1. TaV2C (P4/nmm): linear response in PBEsol dimensionless e-ph coupling constant 0.51
2. HgBiSb (Cm): PBEsol average volume per atom 28.8 Å^3/atom
3. Sc2Pd3Ga (P-3m1), (10-13) surface: r²SCAN E_vac − EF 4.03 eV
4. Mg2Ge3O8 (C2/m): r²SCAN static dielectric constant κ 9.4
5. MnH6C2P2O6 (P-1): r²SCAN κ-weighted median phonon MFP (r2SCAN, BTE, 300 K) 20.7 nm, τ_4ph⁻¹/τ_tot⁻¹ for heat-carrying modes (r2SCAN-BTE, T = 300 K) 23.6 %
6. InSiS3 (P-31m): r²SCAN+rVV10 static dielectric constant κ 11.4
7. CaPtIn (Pnma): Ziman's formula (on r²SCAN's electron-phonon coupling, with PBEsol's spin-orbit correction) phonon-limited TCR at 300 K (r2SCAN, including any SOC correction) 0.348 % per K
8. Ba2MgSn6 (P-3m1): r²SCAN, from the Fermi surface ⟨ħω_p⟩ 4.45 eV
9. ScHf3N4 (Pm-3m): Eliashberg theory (on r²SCAN's linear response, with PBEsol's spin-orbit correction) Sommerfeld constant from r2SCAN with any spin-orbit coupling correction included 8.30 mJ/(mol K²), r2SCAN superconducting critical temperature from the anisotropic Eliashberg equations with any spin–orbit coupling (SOC) correction applied 6.0 K, dimensionless e-ph coupling constant 0.63, r2SCAN superconducting transition temperature from isotropic Eliashberg theory including any spin-orbit correction 5.3 K, spread of the SC gap Δ(k) over the FS (r2SCAN, incl. any SOC correction) 65 %, clean-limit London penetration depth (r2SCAN, with any spin-orbit correction) 31 nm
10. CaCu4P2 (R-3m): r²SCAN G 36 GPa, elastic modulus 96 GPa
11. La4Co2Sn5 (C2/m): r²SCAN, for the best-conducting or the mean polarisation (remark: above a zero of ε1 at 0.45 eV that is too damped to count) lowest plasmon resonance energy (max-conductivity or avg. polarization) 12.97 eV
12. Cd3Ti2O7 (Cmc2_1): r²SCAN+rVV10 average volume per atom 11.6 Å^3/atom
13. La2Pd6H (Fm-3m), (331)-oriented surface: r²SCAN specific surface energy 1.20 J m⁻²
14. Bi3GaO6 (Cmc2_1): r²SCANh ΔEf -1.40 eV atom⁻¹
15. Sc4PSe3 (Cmmm): PBEsol incompressibility 92 GPa
16. Pb2PtO6 (Pnnm), temperature: 300: Boltzmann equation in r²SCAN (remark: without scattering by electrons) average lattice thermal conductivity at 300 K from the Boltzmann transport equation with r2SCAN 7.27 W/(m·K), smallest principal value of the lattice thermal conductivity tensor at 300 K calculated with the r²SCAN functional 5.99 W/(m·K), κL,max/κL,min (r2SCAN, 300 K) 1.33
17. AgTaWO6 (R3): BSE on r²SCAN O K-edge linear dichroism 0.77 Mb, energy of the first O K-edge peak below the conduction band minimum (BSE) 1.0 eV
18. CuSn2Sb3 (Cc), (100)-oriented surface: r²SCAN+rVV10 specific surface energy 0.61 J m⁻²
19. CdInSbTe (R3m), (01-18)-oriented surface: r²SCAN+rVV10 specific surface energy 0.46 J m⁻²
20. CrSi (P2_13), (201)-oriented surface, no spin: PBEsol E_vac − EF 4.70 eV [experiment: CrSi (P213): work function = 3.47 eV (298 K)]
21. Li4V3OF11 (P1): r²SCAN+U incompressibility 68 GPa
22. La5AlSi2O13 (Pm): r²SCAN G 56 GPa, elastic modulus 146 GPa
23. Mg3ZnSe4 (Pmn2_1), temperature: 300: r²SCAN+rVV10 κL along the highest-κ direction at 300 K (r2SCAN, BTE) 12.29 W/(m·K), Tr(κL)/3 of the isotopically pure material at 300 K (BTE, r2SCAN functional) 12.57 W/(m·K), τ_4ph⁻¹/τ_tot⁻¹ for heat-carrying modes (r2SCAN-BTE, T = 300 K) 16.1 %, κ-weighted median phonon MFP (r2SCAN, BTE, 300 K) 114.4 nm, κ_lat along the a axis at 300 K from the phonon Boltzmann equation in r2SCAN 11.92 W/(m·K), BTE-calculated b-direction phonon thermal conductivity κph at 300 K in r2SCAN 11.52 W/(m·K)
24. Nb2Zn3Al (R-3m): r²SCAN ρ 7.57 g cm⁻³, energy relative to the most stable decomposition products -4 meV atom⁻¹, cohesive energy of the solid 3.80 eV atom⁻¹, density of states at the Fermi level 0.50 per eV per atom